Computed values

## Hf-Fe-Pt compound Hf$_4$FePt in P4/mcc, #124, (101) facet, film thickness 6.3 Å
HSE06 results
computed band gap: 0.00 eV

## La-Ni-Au compound La$_2$Ni$_2$Au in Cmmm, #65, (100) facet, film thickness 7.8 Å
HSEsol results
electron work function: 3.20 eV

## Mn-Al compound MnAl in Pm-3m, #221
PBEsol+DMFT results
max. long-lived d moment (PM state): 2.497 μ_B
largest equal-time local magnetic moment of any d shell: 2.921 μ_B

## Ru-Pt compound Ru$_5$Pt$_4$ in I4/mmm, #139, (001) facet, film thickness 3.8 Å
LDA results
electronic density of states near the Fermi level (within about 0.2 eV): 1.243 states/eV per atom

## La-Ag-Cu compound La$_2$AgCu in Pmn2$_1$, #31, (100) facet, film thickness 4.7 Å
BEEF-vdW results
electronic density of states near the Fermi level (within about 0.2 eV): 1.400 states/eV per atom

## ordered CuInTe$_{0.5}$Se$_{0.5}$S in P1, #1
PBEsol+U results
remark: doubtful: it includes the strain energy of another functional's geometry
CuInSeS–CuInTeS mixing energy (P1 endmembers as reference): 4.283 meV/atom

## tin selenide (SnSe) in I4/mmm, #139, (110) facet, film thickness 12.1 Å
HSE06 results
computed band gap: 0.44 eV
measured: bulk SnSe (Pnma): band gap 0.9 eV (indirect)

## cesium lithium cadmium oxide (CsLiCd$_3$O$_4$) in Cm, #8, neutral point defect V$_{\mathrm{O}}$ (site 3 of 4), relative to the pure elements, supercell of 27 atoms
LDA results
remark: doubtful: it includes the strain energy of another functional's geometry
ΔE$_f$: 3.73 eV

## titanium carbide (Ti$_2$C) in P-3m1, #164, neutral point defect Ti$_{\mathrm{i}}$, titanium-rich, 27 atoms/cell
rMS-RPBEl results
remark: doubtful: it includes the strain energy of another functional's geometry
ΔE$_f$: 4.26 eV

## 2H-AlCuO$_2$ in P6$_3$/mmc, #194, point defect Tl$_{\mathrm{Al}}$, site fraction 1/18
LDA results
remark: doubtful: it includes the strain energy of another functional's geometry
substitutional energy: 8.72 eV

## Mg-Pd-Au compound MgPd$_3$Au$_{12}$ in P4/mmm, #123
r2SCAN results
electronic density of states near the Fermi level (within about 0.4 eV): 0.302 states/eV per atom

## Ti-Fe-Rh compound TiFe$_2$Rh, (110) surface slab, thickness: approx. 8 Å
r2SCAN results
remark: doubtful
electron work function: 4.53 eV